Within rev-vdW-DF2, an interstitial P atom in the subsurface layers of the Si/Ti-terminated TiSi(210) slab (axes b < c < a, 1.0 P atoms/nm², most stable site 2.15 to 4.3 Å deep) (remark: metastable, as a structure with a displaced host atom lies over 1 eV lower) is found to have a height of P above the clean surface's top atoms of -4.04 Å, a distance from P to the nearest Ti of 2.29 Å, a distance from P to the nearest Si of 2.39 Å and a Bader charge of P of -1.47 e.
P adsorbed on Ru(10-10) (P at 1.4 at./nm², strongest binding site) was studied in rev-vdW-DF2, where its height of P above the clean surface's top atoms equals 1.24 Å, its distance from P to the nearest Ru equals 2.37 Å and its Bader charge of P equals -0.17 e.